First-principles data

| crystal | space group | system | functional | remark | result |
|---|---|---|---|---|---|
| zincblende cadmium monosulfide | #216 | interstitial carbon (C(i)) | hybrid DFT (HSE06) | a lower state may be missing; this method missed its lab check | (+3/+1) charge transition level above the VBM 0.93 eV; (+3/+1) charge transition level below the CBM 1.18 eV; (+1/0) charge transition level above the VBM 1.51 eV; (+1/0) charge transition level below the CBM 0.59 eV |
| zincblende gallium monoarsenide | - | chlorine substitutional on arsenic (Cl(As)) | DD-RSH-CAM | spin-orbit coupling matters here, and is left out | (+2/0) charge transition level above the VBM 1.10 eV; (+2/0) charge transition level below the CBM 0.47 eV |
| 2H-tungsten(IV) sulfide | - | chlorine substitutional on sulfur (Cl(S)) | r2SCAN+rVV10 with HSE06 band edges | this method missed its lab check | (+1/0) charge transition level above the VBM 1.14 eV; (+1/0) charge transition level below the CBM 0.44 eV |
| wurtzite indium mononitride | - | boron substitutional on nitrogen (B(N)) | DD-RSH-CAM + a hydrogenic model with r2SCAN's band mass | an unsure finite-size correction; this method missed its lab check | (+2/+1) charge transition level above the VBM 0.66 eV; (+2/+1) charge transition level below the CBM 0.02 eV; (+1/0) charge transition level above the VBM 0.68 eV; (+1/0) charge transition level below the CBM 0.00 eV |
| Bi on Sn's site in free-standing monolayer 1T-SnS2 | - | - | rev-vdW-DF2 | such values missed their lab check | (0/−1) charge transition level above the VBM 0.82 eV; (0/−1) charge transition level below the CBM 0.66 eV; vacuum-aligned ε(0/-1) -6.12 eV |
| h-boron nitride | - | aluminum substitutional on boron (Al(B)) | DD-RSH-CAM | the carriers may be the host's own | (+1/0) charge transition level above the VBM 0.65 eV; (+1/0) charge transition level below the CBM 6.08 eV; (0/−2) charge transition level above the VBM 5.96 eV; (0/−2) charge transition level below the CBM 0.77 eV |
| alpha-trisilicon tetranitride | #159 | chromium substitutional on silicon (Cr(Si)), on the 6c site with 4 N neighbours at a mean 1.74 Å | DD-RSH-CAM | less sure for a partly filled d or f shell; this method missed its lab check | (+1/0) charge transition level above the VBM 0.55 eV; (+1/0) charge transition level below the CBM 6.70 eV; (0/−1) charge transition level above the VBM 2.96 eV; (0/−1) charge transition level below the CBM 4.29 eV |
| tetraboron carbide | #8 | interstitial titanium (Ti(i)) | G₀W₀@r2SCAN + r2SCAN relaxation energies | a lower state may be missing; less sure for a partly filled d or f shell; an unsure finite-size correction; a charge may not be stable; the host's gap may be too narrow; not converged with the cell's size; not checked against measurements | (+3/+2) charge transition level above the VBM 0.29 eV |
| hafnium zirconate | #65 | interstitial arsenic (As(i)) | r2SCAN with HSE06 band edges | a lower state may be missing; the guest may have taken a host atom's site; an unsure finite-size correction; the host's gap may be too narrow | (+5/+3) charge transition level above the VBM 2.06 eV; (+5/+3) charge transition level below the CBM 3.24 eV |
| monoclinic hafnium(IV) oxide | - | nitrogen substitutional on oxygen (N(O)), on the O site with 3 Hf neighbours at a mean 2.08 Å, net spin 1 μB at charge +4 and 0 μB at charge +3, in a metastable form at charge +3 | DFT (r2SCAN) | it has rearranged away from the named sites; one charge is never the lowest (negative U); this method missed its lab check | (+4/+3) charge transition level above the VBM 0.84 eV; (+4/+3) charge transition level below the CBM 3.74 eV |
| hafnon (hafnium(IV) silicate) | - | interstitial tungsten (W(i)) | hybrid DFT (HSE06) | a lower state may be missing; spin-orbit coupling matters here, and is left out; less sure for a partly filled d or f shell; a charge may not be stable; the host's gap may be too narrow; this method missed its lab check | (+1/0) charge transition level above the VBM 5.26 eV; (+1/0) charge transition level below the CBM 1.95 eV; (0/−1) charge transition level above the VBM 5.36 eV; (0/−1) charge transition level below the CBM 1.85 eV; (−1/−2) charge transition level above the VBM 5.53 eV; (−1/−2) charge transition level below the CBM 1.69 eV |
| quartz (silicon(IV) oxide) | #154 | arsenic–hydrogen complex (As(Si)–H(i)), net spin 1 μB at charge -1 and 0 μB at charge -2, in a metastable form at charge -2 | DD-r2SCAN | it has rearranged away from the named sites; one charge is never the lowest (negative U); the pair isn't bound at some charges | (−1/−2) charge transition level above the VBM 9.48 eV; (−1/−2) charge transition level below the CBM 1.10 eV |
| IGZO | #160 | aluminum substitutional on zinc (Al(Zn)) | HSE06 + a hydrogenic model with r2SCAN's band mass | the host's gap may be too narrow; this method missed its lab check | (+1/0) charge transition level above the VBM 3.01 eV; (+1/0) charge transition level below the CBM 0.03 eV |
| diamond cubic elemental silicon | - | vacancy–hydrogen complex (Va(Si)–H(i)), in its lowest form at each charge | hybrid DFT (HSE06) | - | (+1/0) charge transition level above the VBM 0.19 eV; pressure derivative of the (+1/0) level position above the valence-band maximum -39 meV/GPa; pressure coefficient of the (+1/0) transition level relative to the conduction band, as depth below the CBM 21 meV/GPa |
| 2H-tungsten(IV) selenide | - | beryllium substitutional on tungsten (Be(W)) | G₀W₀@r2SCAN + r2SCAN+rVV10 relaxation energies | a lower state may be missing; not converged with the cell's size; not checked against measurements | (0/−1) charge transition level above the VBM 0.48 eV |
| wurtzite aluminium nitride | - | titanium substitutional on aluminum (Ti(Al)) | DD-RSH-CAM | less sure for a partly filled d or f shell; this method missed its lab check | (+1/0) charge transition level above the VBM 3.91 eV; (+1/0) charge transition level below the CBM 2.49 eV; (0/−1) charge transition level above the VBM 5.48 eV; (0/−1) charge transition level below the CBM 0.92 eV |
| zincblende zinc telluride | - | interstitial ruthenium (Ru(i)) | G₀W₀@r2SCAN + r2SCAN+rVV10 relaxation energies | a lower state may be missing; spin-orbit coupling matters here, and is left out; less sure for a partly filled d or f shell; not converged with the cell's size; not checked against measurements | (+2/+1) charge transition level above the VBM 0.61 eV |
| 4H-carborundum | #186 | calcium substitutional on carbon (Ca(C)), on the 2b site with 4 Si neighbours at a mean 1.88 Å | r2SCAN with HSE06 band edges | the host's gap may be too narrow | (+2/+1) charge transition level above the VBM 1.67 eV; (+2/+1) charge transition level below the CBM 1.47 eV; (+1/0) charge transition level above the VBM 2.17 eV; (+1/0) charge transition level below the CBM 0.97 eV; (0/−1) charge transition level above the VBM 2.44 eV; (0/−1) charge transition level below the CBM 0.70 eV |
| zincblende aluminium antimonide | - | interstitial ruthenium (Ru(i)) | r2SCAN+rVV10 with HSE06 band edges | a lower state may be missing; spin-orbit coupling matters here, and is left out; less sure for a partly filled d or f shell | (+1/0) charge transition level above the VBM 0.41 eV; (+1/0) charge transition level below the CBM 1.35 eV |
| substitutional N on the S site in freestanding 1T-ZrS2 monolayer | - | - | rev-vdW-DF2 | such values missed their lab check | (+2/+1) charge transition level above the VBM -0.58 eV; (+2/+1) charge transition level below the CBM 1.72 eV; vacuum-aligned ε(+2/+1) -7.17 eV; (+1/−1) charge transition level above the VBM -0.19 eV; (+1/−1) charge transition level below the CBM 1.33 eV; vacuum-aligned ε(+1/-1) -6.79 eV |
| α-aluminum(III) oxide | - | interstitial gold (Au(i)) | DD-RSH-CAM | a lower state may be missing; spin-orbit coupling matters here, and is left out; the carriers may be the host's own; less sure for a partly filled d or f shell; the host's gap may be too wide; the guest may have taken a host atom's site; this method missed its lab check | (+4/+3) charge transition level above the VBM 2.06 eV; (+4/+3) charge transition level below the CBM 7.92 eV; (+3/+2) charge transition level above the VBM 3.35 eV; (+3/+2) charge transition level below the CBM 6.63 eV; (+2/+1) charge transition level above the VBM 4.06 eV; (+2/+1) charge transition level below the CBM 5.92 eV |
| diarsenic triselenide | #12 | interstitial boron (B(i)) | hybrid DFT (HSE06) | a charge may not be stable; a lower state may be missing; this method missed its lab check | (+3/+1) charge transition level above the VBM 0.27 eV; (+3/+1) charge transition level below the CBM 0.76 eV; (+1/−3) charge transition level above the VBM 0.77 eV; (+1/−3) charge transition level below the CBM 0.25 eV |
| hexagonal lanthanum sesquioxide | #164 | nickel substitutional on lanthanum (Ni(La)), in its lowest form at each charge | DD-r2SCAN | not checked against measurements | (0/−1) charge transition level above the VBM 2.02 eV; pressure derivative of the (0/-1) level position above the valence-band maximum 6 meV/GPa; pressure coefficient of the (0/-1) transition level relative to the conduction band, as depth below the CBM -3 meV/GPa |
| monoclinic gallium sesquioxide | - | lead substitutional on gallium (Pb(Ga)), in its lowest form at each charge | DD-r2SCAN | not checked against measurements | (+1/−1) charge transition level above the VBM 4.21 eV; pressure derivative of the (+1/-1) level position above the valence-band maximum 28 meV/GPa; pressure coefficient of the (+1/-1) transition level relative to the conduction band, as depth below the CBM 16 meV/GPa |